DFT results

nickel monosilicide in Pnma, #62, O_i center, H2O and H2 partial pressures of 1 bar each, compound formation neglected by r²SCAN+rVV10 on rescaled r²SCAN geometries (remark: not checked against measurements) => log₁₀ solubility of O (O/host atomic ratio) at 100 °C -32.6, log₁₀ solubility of O (O/host atomic ratio) at 400 °C -19.0, log₁₀ solubility of O (O/host atomic ratio) at 800 °C -12.5